{"compound": "AlNi₃Ca₂Ge₄", "space_group": "P4̄m2", "method": "DFT-r2SCAN", "quadrupole coupling size (Al) [MHz]": 2.52, "highest NQR line (Al) [MHz]": 0.755}
{"compound": "Zn₂Pd₄Ca", "space_group": "Fmmm", "method": "DFT-r2SCAN", "quadrupole coupling size (Zn) [MHz]": 17.2, "highest NQR line (Zn) [MHz]": 5.15}
{"compound": "Cu₃Pt₂Ca", "space_group": "P6/mmm", "method": "DFT-r2SCAN", "quadrupole coupling size (Cu) [MHz]": 26.3, "highest NQR line (Cu) [MHz]": 13.2}
{"compound": "HfCr₂Li₃S₆", "space_group": "C2/m", "method": "DFT-r2SCAN", "quadrupole coupling size (Hf) [MHz]": 475, "highest NQR line (Hf) [MHz]": 102}
{"compound": "güggenite (MgCu₂O₃)", "method": "DFT-r2SCAN", "quadrupole coupling size (Mg) [MHz]": 7.53, "highest NQR line (Mg) [MHz]": 2.19}
{"compound": "Pd₃CaSi₂", "space_group": "P6/mmm", "method": "DFT-r2SCAN", "quadrupole coupling size (Pd) [MHz]": 42.7, "highest NQR line (Pd) [MHz]": 11.5, "field gradient Vzz (Si) [×10²¹ V/m²]": -4.05, "field gradient's asymmetry (Si)": 0.00}
{"compound": "Ag₃LaBa₂O₆", "space_group": "P4/mmm", "method": "DFT-r2SCAN", "quadrupole coupling size (La) [MHz]": 9.37, "highest NQR line (La) [MHz]": 2.01}
{"compound": "SrMnAgP", "space_group": "P4/nmm", "method": "DFT-r2SCAN", "quadrupole coupling size (Mn) [MHz]": 14.3, "highest NQR line (Mn) [MHz]": 4.30, "field gradient Vzz (Ag) [×10²¹ V/m²]": 12.1, "field gradient's asymmetry (Ag)": 0.00, "field gradient Vzz (P) [×10²¹ V/m²]": -0.61, "field gradient's asymmetry (P)": 0.00}
{"compound": "Ga₂InIr₂NiZr₃", "space_group": "Amm2", "method": "DFT-r2SCAN", "quadrupole coupling size (In) [MHz]": 145, "highest NQR line (In) [MHz]": 23.1, "field gradient Vzz (Ga) [×10²¹ V/m²]": 3.43, "field gradient's asymmetry (Ga)": 0.59, "quadrupole coupling size (Ga) [MHz]": 14.2, "highest NQR line (Ga) [MHz]": 7.49}
{"compound": "MoMgSr₂N₄", "space_group": "Pmmn", "method": "DFT-r2SCAN", "quadrupole coupling size (Mg) [MHz]": 4.95, "highest NQR line (Mg) [MHz]": 1.46, "field gradient Vzz (Mo) [×10²¹ V/m²]": -9.20, "field gradient's asymmetry (Mo)": 0.10, "quadrupole coupling size (Mo) [MHz]": 4.90, "highest NQR line (Mo) [MHz]": 1.47}
{"compound": "Ba5V3O12Cl", "space_group": "P63/m", "method": "DFT-r2SCAN", "quadrupole coupling size (Cl) [MHz]": 4.74, "highest NQR line (Cl) [MHz]": 2.37}
{"compound": "VTi₂Sc", "space_group": "P4/mmm", "method": "DFT-r2SCAN", "quadrupole coupling size (Ti) [MHz]": 0.770, "highest NQR line (Ti) [MHz]": 0.165, "field gradient Vzz (V) [×10²¹ V/m²]": 1.21, "field gradient's asymmetry (V)": 0.00, "quadrupole coupling size (V) [MHz]": 1.53, "highest NQR line (V) [MHz]": 0.327}